Computed values

a-HfO2 with a surface OH coverage of 6.7 per nm², reaction [C7H5O2]* + Hf(NMe2)4 → NMe2* + [C7H5O2]Hf(NMe2)3* (Hf(NMe2)4 = tetrakis(dimethylamido)hafnium) at a full inhibitor layer of benzoic acid (bound by PhCOOH + OH* → C7H5O2* + H2O; 5.0 per nm²), 1.19 nm² periodic slab model
functional: optB88-vdW//r2SCAN+rVV10
remark: not checked against measurements; from a constrained structure, not a true saddle; one patch of a glass that a learned potential made
transition-state energy (relative to the separated reactants): 5.72 eV
activation barrier (from the adsorbed state): 6.73 eV

pristine TiN(100), tricarbonyl(cycloheptatriene)molybdenum adsorbed on a full inhibitor layer of bis(dimethylamino)dimethylsilane (bound by SiMe2(NMe2)2 → SiC4H12N* + C2H6N*; 1.1 per nm²), 1.78 nm² periodic slab model
functional: r2SCAN+rVV10
shortest distance from the molecule's O to the surface's Ti: 2.22 Å
height of the precursor's Mo above the undisturbed layer's top heavy atom: 1.8 Å
net Bader charge of the adsorbed molecule: -0.89 e